{"formula": "orthorhombic antipolar HfO2 (space group No. 61, Pbca) containing cerium on 6.25% of its cation sites", "case": "clamped to the polar phase's (001) plane at -1% biaxial strain, in its own lowest orientation, one quasi-random Hf30Ce2O64 cell", "xc": "r2SCAN+rVV10", "Bader charge of Ce (average) [e]": 2.41, "Bader charge of Hf (average) [e]": 2.73, "Bader charge of O (average) [e]": -1.35}